Simulation summary

We ran SCAN on Au1 Ga1 Se1 Te1 (P4mm, #99) and found that its average DOS within approximately ±0.2 eV of the Fermi level is 0.428 states/eV per atom and its average Fermi velocity is 7.200 10⁵ m/s.
When titanium monosilicide (Cmmm, #65) (uniaxial strain ∥ [001]: -2.4%, transverse dimensions constant) is calculated with DFT (r2SCAN), the average DOS within approximately ±0.2 eV of the Fermi level is 0.545 states/eV per atom.
When ordered In$_{0.5}$Ga$_{0.5}$As (R$\bar{3}$m, #166) is calculated with DFT (PBE), the average DOS within approximately ±0.2 eV of the Fermi level is 0.578 states/eV per atom and the average Fermi velocity is 7.520 10⁵ m/s.
We ran r2SCAN+rVV10 on tungsten phosphide (P$\bar{6}$m2, #187) (under 10 GPa) and found that its average DOS within approximately ±0.2 eV of the Fermi level is 0.331 states/eV per atom and its average Fermi velocity is 7.550 10⁵ m/s.
We ran DFT (PBEsol) on molybdenum phosphide (P6$_3$/mmc, #194) and found that its average DOS within approximately ±0.2 eV of the Fermi level is 0.424 states/eV per atom and its average Fermi velocity is 6.049 10⁵ m/s.
We ran DFT (PBEsol) on GaInY2As4 (P4/mmm) and found that its average DOS within approximately ±0.2 eV of the Fermi level is 0.437 states/eV per atom.
We ran rSCAN on WReSe4 (P-6m2) and found that its average DOS within approximately ±0.2 eV of the Fermi level is 0.356 states/eV per atom, its spin polarization near E$_F$ is 88.02 % and its maximum local spin moment is 0.922 μ_B.
When Bi2 Sn3 (Pn$\bar{3}$m, #224) is calculated with DFT-LDA (remark: doubtful: the k-mesh, or the interpolation on it, may be too coarse), the average DOS within approximately ±0.2 eV of the Fermi level is 0.314 states/eV per atom.